dissociation of adsorbed N2O into adsorbed NO and N on CO-precovered Ru(0001) (9.8 CO per nm²), 1.02 nm² surface supercell | harmonic transition-state theory on RPBE//rev-vdW-DF2 (remark: the barrier may be too high, as the path starts above the reactants' lowest state; the reactant is unbound in this method, so this means little) | 200 °C forward rate constant, log10(k/s⁻¹) 6.0 | 300 °C forward rate constant, log10(k/s⁻¹) 7.1 | 400 °C forward rate constant, log10(k/s⁻¹) 7.8